Calculated properties

compound; symmetry; theory; result
Cs₃Er₂NpS₆; C2/m; r2SCAN+rVV10; "electron mass 11° off the a-axis 0.45 m₀; electron effective mass along the b axis 0.48 m₀; effective mass of electrons at an angle of 11° to the normal of the ab plane 0.61 m₀"
HgC₄N₂H₄Cl₂; C2/m; r2SCAN+rVV10 shifted to the HSE06 gap; "lowest photon energy with direct absorption coefficient α_dir ≥ 1 μm⁻¹ 3.80 eV; calculated absorption threshold measured from the band-gap energy 0.31 eV; lowest photon energy with direct absorption coefficient α_dir ≥ 10 μm⁻¹ 3.97 eV; α_dir(589 nm) 0.00 per μm; ideal solar cell efficiency η (thickness L = 0.5 μm, direct absorption) 0.3 %"